DFT results

Within HSE06 hybrid DFT, LaLuO3 (R-3, #148) is found to have a mean atomic volume of 16 Å3/atom.